First-principles data

Formula & Space group & Case & Theory & Remark & Result \\
\hline
rhombohedral LuBi(BO3)2 & R-3, No. 148 & hydrogen at an interstitial site, optimal growth conditions for forming the defect & r2SCAN with HSE06 band edges & - & defect formation energy at the valence band maximum (q = +1) -1.13 eV; defect formation energy at the valence band maximum (q = -1) 4.95 eV \\
InAlN2 & I-42d & interstitial Al, in equilibrium with the phases into which the crystal would decompose & r2SCAN with HSE06 band edges & further charges may be stable & defect formation energy at the valence band maximum (q = +3) -0.75 eV \\
rhombohedral TiS2 & R-3m, No. 166 & oxygen-for-sulfur substitution, optimal growth conditions for forming the defect & r2SCAN+rVV10 with HSE06 band edges & - & defect formation energy at the valence band maximum (q = 0) 0.46 eV \\
Ag2AlBS4 & I-4 & S vacancy, in the growth that favours it most & r2SCAN with HSE06 band edges & further charges may be stable & defect formation energy at the valence band maximum (q = +2) 0.42 eV; defect formation energy at the valence band maximum (q = +1) 1.58 eV; defect formation energy at the valence band maximum (q = 0) 2.15 eV; defect formation energy at the valence band maximum (q = -1) 4.63 eV \\